First-principles data

At the r2SCAN+rVV10 level, Cr2SnBi in P-6m2 shows a D_calc of 8.17 g/cm3, a cohesive energy of 3.25 eV atom⁻¹ and a density of states at the Fermi level of 0.443 per eV per atom.
According to r2SCAN+rVV10, FeP3N6 in P-62c has a largest local moment of 3.25 Bohr magnetons, a magnetization of 0.38 T, a magnitude of the spin polarization at the Fermi level of 35 % and an E(lowest non-FM order) − E(FM) of 11 meV per magnetic atom.
At the r2SCAN meta-GGA level, Cu2RuO6 in P2/m shows a formation enthalpy of -0.55 eV atom⁻¹.
According to r2SCAN meta-GGA, HfAsN3 in Pmn21 has a D_calc of 7.29 g/cm3, a cohesive energy of 5.21 eV atom⁻¹ and a density of states at the Fermi level of 0.089 per eV per atom.